Calculated properties

[DFT-r2SCAN] Mn2RuGa in F-43m: ΔEf = -0.29 eV/atom
[DFT-r2SCAN] tetragonal Co3Fe in P4/mmm, no. 123: B0 = 199 GPa
[DFT-PBEsol] hexagonal FeNb2C in P63/mmc, no. 194: atomic volume = 13.0 Å³ per atom
[DFT-r2SCAN] orthorhombic Fe3La2CaC6 in Amm2, no. 38: ΔEf = -0.15 eV/atom